Simulation summary

Compound  Symmetry  Case  Method  Remark  Result
CaO₆SeSn  P312  -  r2SCAN meta-GGA  -  softest optical mode frequency at q = 0 (negative if unstable) 130.6 cm⁻¹; average high-frequency dielectric constant 3.440; static refractive index n(0) averaged over directions 1.855
F₂O₆P₂Se  P3̄  -  SevenNet-l3i5+D3(BJ) (machine-learned potential)  -  softest optical mode frequency at q = 0 (negative if unstable) -112.7 cm⁻¹
Al₃AsBP₃  Pmm2  +1.5% biaxial strain in the (001) plane, other dimensions held  optB86b-vdW  -  theoretical energy band gap 0.81 eV
CsInRuH6  P312  -  HSE06 hybrid DFT  -  theoretical energy band gap 3.34 eV
BrCl₅Hg₄I₂  Fmm2  -  r2SCAN+D3(BJ)  -  highest zone-center phonon frequency of the computed cell 257.0 cm⁻¹
Bi₂OS₂  P4/nmm  +3% biaxial strain in the (110) plane, other dimensions held  MACE-MPA-0+D3(BJ) (machine-learned potential)  -  softest optical mode frequency at q = 0 (negative if unstable) -35.89 cm⁻¹
As₂Mg₂Sr  P3̄m1  +4.5% uniaxial strain along [0001]  DFT (PBEsol)  without LO-TO splitting  maximum zone-center phonon frequency (no LO-TO splitting) 268 cm⁻¹
AlGaN₂  R3m  -  DFT-LDA  -  effective mass of electrons 0.25 m₀